## amorphous SiO₂ with 4.1 OH/nm², reaction Mo(CO)6 → Mo(CO)5* + CO at a full inhibitor layer of (dimethylamino)dimethyl(octyl)silane (bound by SiMe2(nOct)(NMe2) + H* → SiC10H23* + C2H7N; 2.8 per nm²), supercell area of 1.45 nm²
rev-vdW-DF2//r²SCAN+rVV10 results
remark: not checked against measurements; a higher saddle may lie on the way; an unconfirmed saddle; one patch of a glass that a learned potential made; the slab has a lower form
E_TS relative to the separated reactants: 2.57 eV
activation barrier from the adsorbed state: 3.23 eV
inhibitor-induced shift in transition-state energy (inhibited minus uninhibited surface, each at its best site): 2.05 eV

## amorphous HfO₂ with 6.7 OH/nm², (cyclopentadienyl)tris(dimethylamido)hafnium adsorbed on a full inhibitor layer of trimethoxy(phenyl)silane (bound by SiPh(OMe)3 + H* → SiC8H11O2* + CH4O; 2.5 per nm²), supercell area of 1.19 nm²
rev-vdW-DF2//r²SCAN+rVV10 results
remark: not checked against measurements; one patch of a glass that a learned potential made
energy of molecular adsorption, with negative values meaning bound: -0.72 eV

## bare TiN(100), reaction NiCp2 → C10H9Ni* + H* (by C-H scission, with the H going to the surface's N; NiCp2 = bis(cyclopentadienyl)nickel), 1.16 nm² cell
RPBE//r²SCAN+rVV10 results
remark: not checked against measurements
energy change of reaction from isolated reactants to adsorbed products: 0.99 eV

## bare Ru(0001) slab, reaction Ru(EtCp)2 → C14H17Ru* + H* (by C-H scission; Ru(EtCp)2 = bis(ethylcyclopentadienyl)ruthenium) at a full inhibitor layer of benzenethiol (bound by PhSH → C6H5S* + ½ H2; 1.9 per nm²), supercell area of 1.57 nm²
optB88-vdW//r²SCAN+rVV10 results
remark: not checked against measurements; the inhibitors move aside, over an unknown barrier
E_TS relative to the separated reactants: 0.38 eV
activation barrier from the adsorbed state: 1.30 eV
inhibitor-induced shift in transition-state energy (inhibited minus uninhibited surface, each at its best site): 2.05 eV
energy change of reaction from isolated reactants to adsorbed products: 0.13 eV

## bare W(110) slab, reaction AlMe3 → AlMe2* + Me* (AlMe3 = trimethylaluminium) at a full inhibitor layer of butanethiol (bound by BuSH → C4H9S* + ½ H2; 6.1 per nm²), cell footprint 1.48 nm², gas pressure set to 10 Pa
transition-state theory on r²SCAN+rVV10 results
remark: not checked against measurements; a higher saddle may lie on the way; from a constrained structure, not a true saddle; the inhibitors move aside, over an unknown barrier; the top is only an upper limit; the top may be a constrained point on the way into the layer; with estimated vibrations
log10(A / s⁻¹) for the reaction from the adsorbed state at 250 °C: 9.7